DFT results

TaMoS2Se2 (P-6m2) | PBE+D3(BJ) (remark: doubtful) | electronic density of states near the Fermi level (within about 0.4 eV) 0.392 states/eV per atom